DFT results

formula, space group, functional, remark, result
ZrVSi, P4/nmm, PBEsol+DMFT, "doubtful: differences from other cells or methods may come from unequal k-meshes, smearings or other settings", QP mass enhancement 1.190
Hf2WPd, P4/mmm, PET-OMat-S (machine-learned potential), -, second-order elastic constant C44 60.02 GPa; isotropic Poisson ratio (VRH) 0.353; longitudinal sound velocity vl (polycrystalline) 3.894 km/s; transverse elastic wave velocity in the polycrystal 1.855 km/s; θD from elastic constants 235.5 K
AgGa4InS4Se4, P-42m, BLYP, -, formation energy per atom -0.61 eV/atom
ordered Cd0.5Hg0.25Zn0.25Se, Pmm2, PBEsol, -, formation energy per atom -0.49 eV/atom
MoN2Ti, P-6, LDA, -, electronic DOS in a window of about ±0.4 eV centered on the Fermi energy 0.202 states/eV per atom
Mg2Hf3ZrIn6, I4mm, optB86b-vdW, doubtful: it includes the strain energy of another functional's geometry, formation energy per atom -0.16 eV/atom
AgCu2Ir, P4/mmm, AM05, doubtful: it includes the strain energy of another functional's geometry, formation energy per atom 0.18 eV/atom
As4OsRu, P2/m, r²SCAN, -, formation energy per atom -0.39 eV/atom